Calculated properties

* gaseous Se(SiH3)Cl⁺, doublet, cation of: chloro(silyl)selenium: ωB97X-D3(BJ) Se-Si distance 2.396 Å, Se-Cl distance 2.075 Å, Cl-Se-Si angle 97 degrees
* gaseous Se(SiMe3)Cl⁻, doublet, anion of: chloro(trimethylsilyl)selenium: ωB97X-D3(BJ) Se-Si distance 2.237 Å, Se-Cl distance 2.819 Å, Cl-Se-Si angle 83 degrees
* gaseous Se(SiMe3)Cl: PBE0-D3(BJ) Se-Si distance (centre to ligand) 2.311 Å, Se-Cl distance (centre to ligand) 2.178 Å, intrinsic atomic orbital charge on the central Se -0.04 e, Bader charge on the central Se -0.32 e